First-principles data

Compound; Symmetry; System; Theory; Remark; Isotropic ²³Na HFCC [MHz]; ²³Na dipolar hyperfine coupling T (A∥ = a_iso + 2T) [MHz]
monoclinic HfO2; P21/c; Na on Hf's site, charge -2, spin 1/2, about C1 symmetry, nucleus: Na with 7 O at 2.20 to 2.45 Å, part of the defect, 2.36 Å from the atom with the most spin; PBEsol on HSE06 geometries; "this charge is never the stable one; the isotropic part lacks core polarization"; 1.25; 2.84